Calculated properties

[r2SCAN] monoclinic Na3B3O8H4 (Cc, No. 9): highest polar longitudinal optical phonon frequency = 3456 cm-1
[r2SCAN and r2SCAN+rVV10] monoclinic Sr5SeS4 (C2/m, No. 12): highest polar longitudinal optical phonon frequency = 282 cm-1
[r2SCAN and r2SCAN+rVV10] triclinic SeS (P1, No. 1): highest polar longitudinal optical phonon frequency = 436 cm-1
[r2SCAN] Zr2Pd2InBi (I-42d): highest polar longitudinal optical phonon frequency = 206 cm-1